When interstitial Ti in HfZrO4 [P-1] (an ordered alloy) is calculated with DD-RSH-CAM (remark: a lower state may be missing; less sure for a partly filled d or f shell; the carriers may be the host's own; a charge may not be stable; this method missed its lab check), the (-/2-) CTL above the VBM is 6.10 eV and the (-/2-) CTL below the CBM is 0.43 eV.
We ran DD-r2SCAN on In on Ge's site next to N on Ge's site in diamond-cubic Ge [Fd-3m] (in its lowest form at each charge) and found that its (0/-) CTL above the VBM is 0.45 eV, its dε(0/-1)/dP, referenced to the VBM is 26 meV/GPa and its pressure coefficient of the depth of the (0/-1) charge transition level below the conduction band edge is 23 meV/GPa.
We ran HSE06 on O interstitial defect in a low-density amorphous InGaZnO₄ network (4.75 g cm⁻³) (at a site where it rests at charge 0 as a peroxide ion, with O bonded to Ga at 1.90 Å, In at 2.28 Å, and O bonded to Zn at 2.15 Å, In at 2.25 Å, In at 2.26 Å) (remark: a learned potential made the glass; not checked against measurements, and a related check on crystals missed; one site in one model; includes a lasting rearrangement of the glass) and found that its (0/2-) CTL above the VBM is 1.28 eV.
When Na on Ga's site in β-Ga2O3 [C2/m] (on the Ga site with 6 O neighbours at a mean 2.00 Å, net spin 0 μB at charge 0 and 1 μB at charge -1) is calculated with r²SCAN (remark: the spin is unsure; this method missed its lab check), the (0/-) CTL above the VBM is 0.17 eV and the (0/-) CTL below the CBM is 2.85 eV.
When Si(C)-Mg(Si) in 4H-silicon carbide (Si on h and C on k, m = 2 μB at charge +2, m = 1 μB at charge +1, q = +2 in a metastable configuration) is calculated with HISS (remark: it has rearranged away from the named sites; one charge is never the lowest (negative U); this method missed its lab check), the (2+/+) CTL above the VBM is 1.08 eV and the (2+/+) CTL below the CBM is 2.60 eV.
When an extra Co atom in amorphous Si4O5N2 (mean over cells' lowest sites) is calculated with r²SCAN (remark: not checked against measurements; a learned potential made the glass; charge or spin leaves the guest in some cells; inside a band), the (3+/2+) CTL above the VBM is -1.16 eV.
We ran r2SCAN with HSE06 band edges on Sc on Ti's site in cubic SrTiO3 [Pm-3m] (remark: less sure for a partly filled d or f shell; the host's gap is unsure; set by a bond between the host's own atoms, which hardly bind the guest; this method missed its lab check) and found that its (+/-) CTL above the VBM is 0.32 eV and its (+/-) CTL below the CBM is 3.01 eV.
When Cd on Ga's site next to a vacancy of Ga in wurtzite GaN [P63mc] (net spin 2 μB at charge 0 and 3 μB at charge -1, in a metastable form at charge 0) is calculated with r²SCAN (remark: the same atoms are lower as another defect; may be a broken-symmetry spin state; the spin is unsure; this method missed its lab check), the (0/-) CTL above the VBM is 0.45 eV and the (0/-) CTL below the CBM is 1.91 eV.
When the point defect P(Mg) in MgZn₃Se₄ [P-43m, #215] (ordered phase of the alloy) is calculated with G₀W₀@r2SCAN + r2SCAN relaxation energies (remark: a charge may not be stable; the host's gap may be too narrow; not converged with the cell's size; not checked against measurements), the (2+/+) CTL above the VBM is 0.80 eV.
We ran HSE06 on the point defect Cu(La) in A-lanthanum oxide (remark: less sure for a partly filled d or f shell; r2SCAN misplaces the host's 4f levels; a charge may not be stable; the host's gap may be too narrow; this method missed its lab check) and found that its (0/-) CTL above the VBM is 1.51 eV and its (0/-) CTL below the CBM is 3.73 eV.
We ran DD-RSH-CAM on the point defect Pᵢ in Mg₃CdTe₄ [P-43m, #215] (ordered phase of the alloy) (remark: a lower state may be missing; the guest may have taken a host atom's site; spin-orbit coupling matters here, and is left out; this method missed its lab check) and found that its (3+/+) CTL above the VBM is 0.55 eV and its (3+/+) CTL below the CBM is 2.81 eV.
We ran HISS on V(O)-Ge(Si) in low quartz (silica) (net magnetization 1 μB (q = +1), 0 μB (q = 0), metastable geometry for q = 0) (remark: one charge is never the lowest (negative U); this method missed its lab check) and found that its (+/0) CTL above the VBM is 4.23 eV and its (+/0) CTL below the CBM is 4.74 eV.
When the point defect Si(B) in zinc-blende boron nitride (total magnetic moment 1 μB for q = 0 and 0 μB for q = -1) is calculated with HSE06 (remark: one charge is never the lowest (negative U)), the (0/-) CTL above the VBM is 5.71 eV and the (0/-) CTL below the CBM is 0.08 eV.
When Sn(Hf)-C(O) in monoclinic hafnium oxide (at the O site with 3 Hf neighbors (average distance 2.08 Å), spin moment 1 μB in the +1 charge state and 2 μB in the 0 charge state) is calculated with DD-r2SCAN (remark: one charge is never the lowest (negative U); the spin is unsure), the (+/0) CTL above the VBM is 3.36 eV and the (+/0) CTL below the CBM is 3.22 eV.
When the point defect Pᵢ in MgZnO₂ [Pmc2₁, #26] (ordered phase of the alloy) is calculated with r2SCAN with HSE06 band edges (remark: a lower state may be missing; a charge may not be stable; the host's gap may be too narrow), the (0/-) CTL above the VBM is 3.84 eV and the (0/-) CTL below the CBM is 0.03 eV.
When the point defect Agᵢ in monoclinic arsenic triselenide [P2₁/c, #14] is calculated with HSE06 (remark: a lower state may be missing; less sure for a partly filled d or f shell; this method missed its lab check), the (+/-) CTL above the VBM is 1.76 eV and the (+/-) CTL below the CBM is 0.28 eV.
We ran DD-r2SCAN on the point defect Se(O) in monoclinic zirconia (at the O site with 4 Zr neighbors (average distance 2.21 Å), spin moment 0 μB in the +6 charge state and 1 μB in the +5 charge state, with the +6 charge state in a metastable structure) (remark: it has rearranged away from the named sites; one charge is never the lowest (negative U); an unsure charge correction) and found that its (6+/5+) CTL above the VBM is 1.19 eV and its (6+/5+) CTL below the CBM is 4.82 eV.
When B on Si's site next to Pt on Si's site in diamond cubic Si [Fd-3m] (net spin 1 μB at charge 0 and 0 μB at charge -1) is calculated with HSE06, the (0/-) CTL above the VBM is 0.71 eV and the (0/-) CTL below the CBM is 0.43 eV.
When interstitial Pt in zinc-blende CdTe [F-43m] is calculated with DD-RSH-CAM (remark: a lower state may be missing; spin-orbit coupling matters here, and is left out; less sure for a partly filled d or f shell; this method missed its lab check), the (+/0) CTL above the VBM is 0.53 eV and the (+/0) CTL below the CBM is 1.43 eV.
When the point defect Moᵢ in rhombohedral perovskite lanthanum aluminate is calculated with HSE06 (remark: a lower state may be missing; the guest may have taken a host atom's site; less sure for a partly filled d or f shell; r2SCAN misplaces the host's 4f levels; an unsure finite-size correction; the host's gap may be too narrow; this method missed its lab check), the (6+/5+) CTL above the VBM is 1.36 eV and the (6+/5+) CTL below the CBM is 4.12 eV.
When the point defect Cu(Si) in zinc-blende SiGe (atomically ordered alloy, net magnetization 0 μB/cell (q = -1), 1 μB/cell (q = -2)) is calculated with HISS (remark: the spin is unsure; this method missed its lab check), the (-/2-) CTL above the VBM is 0.82 eV and the (-/2-) CTL below the CBM is 0.53 eV.
When the point defect Re(Ga) in GaP (gallium phosphide) is calculated with DD-RSH-CAM (remark: spin-orbit coupling matters here, and is left out; less sure for a partly filled d or f shell), the (+/0) CTL above the VBM is 0.43 eV, the (+/0) CTL below the CBM is 1.88 eV, the (0/-) CTL above the VBM is 1.81 eV and the (0/-) CTL below the CBM is 0.50 eV.
We ran HSE06 on the point defect Moᵢ in argutite (germanium dioxide) (remark: a lower state may be missing; less sure for a partly filled d or f shell; a charge may not be stable; the host's gap may be too narrow; this method missed its lab check) and found that its (4+/3+) CTL above the VBM is 1.87 eV, its (4+/3+) CTL below the CBM is 1.91 eV, its (3+/2+) CTL above the VBM is 1.97 eV and its (3+/2+) CTL below the CBM is 1.81 eV.
We ran r²SCAN on Ge on Al's site next to Li on Al's site in wurtzite AlN [P63mc] (in its lowest form at each charge) (remark: the spin is unsure; its two charges lie on unlike sites or axes; not checked against measurements) and found that its (+/0) CTL above the VBM is 0.22 eV, its dε(+1/0)/dP, referenced to the VBM is -6 meV/GPa and its pressure coefficient of the depth of the (+1/0) charge transition level below the conduction band edge is 48 meV/GPa.
We ran HSEsol on the point defect V(Zn) in ZnTe (zinc telluride) (ground-state configuration in each charge state) (remark: not checked against measurements) and found that its (-/2-) CTL above the VBM is 0.42 eV, its dε(-1/-2)/dP, referenced to the VBM is 2 meV/GPa and its pressure coefficient of the depth of the (-1/-2) charge transition level below the conduction band edge is 100 meV/GPa.
We ran G₀W₀@r2SCAN + r2SCAN relaxation energies on the point defect Be(Nb) in ζ-niobium pentoxide (remark: a charge may not be stable; the host's gap is unsure; the carriers probably lie mostly on the host's atoms; a doubtful quasiparticle; not converged with the cell's size; not checked against measurements) and found that its (2+/+) CTL above the VBM is 0.61 eV.
When the point defect Hg(Sn) in tetragonal rutile tin dioxide (total magnetic moment 1 μB for q = -1 and 0 μB for q = -2) is calculated with r²SCAN (remark: this method missed its lab check), the (-/2-) CTL above the VBM is 1.58 eV and the (-/2-) CTL below the CBM is 0.20 eV.
When Mo on C's site in C [Fd-3m] (in its lowest form at each charge) is calculated with r²SCAN, the (0/-) CTL above the VBM is 3.53 eV, the dε(0/-1)/dP, referenced to the VBM is 1 meV/GPa and the pressure coefficient of the depth of the (0/-1) charge transition level below the conduction band edge is 4 meV/GPa.
When a vacancy of N next to interstitial H in beta-Si3N4 [P63/m] (on the N site with 3 Si neighbours at a mean 1.74 Å, net spin 1 μB at charge -1 and 0 μB at charge -2, in a metastable form at charge -1) is calculated with DD-r2SCAN (remark: one charge is never the lowest (negative U)), the (-/2-) CTL above the VBM is 3.98 eV and the (-/2-) CTL below the CBM is 2.97 eV.
We ran r2SCAN+rVV10 with spin–orbit coupling on an adatom of Ta on free-standing monolayer 2H-WS2 (remark: the same atoms are lower as another defect; such values missed their lab check) and found that its (+/0) CTL above the VBM is 0.66 eV, its (+/0) CTL below the CBM is 1.05 eV, its Fermi-level position of the +1/0 charge-state transition, with the vacuum level as zero is -5.06 eV, its (0/-) CTL above the VBM is 1.66 eV, its (0/-) CTL below the CBM is 0.05 eV and its Fermi-level position of the 0/-1 charge-state transition, with the vacuum level as zero is -4.06 eV.
We ran DD-RSH-CAM on the point defect Ni(Ba) in rhombohedral barium titanate [R3m, #160] (remark: less sure for a partly filled d or f shell; the carriers may be the host's own; a charge may not be stable; this method missed its lab check) and found that its (0/2-) CTL above the VBM is 4.52 eV and its (0/2-) CTL below the CBM is 0.67 eV.
When the point defect Cu(Ti) in anatase titanium dioxide [I4₁/amd, #141] (total magnetic moment 4 μB for q = +1 and 3 μB for q = 0) is calculated with r²SCAN (remark: the same atoms are lower as another defect; the host itself traps this carrier about as well; this method missed its lab check), the (+/0) CTL above the VBM is 0.13 eV and the (+/0) CTL below the CBM is 2.39 eV.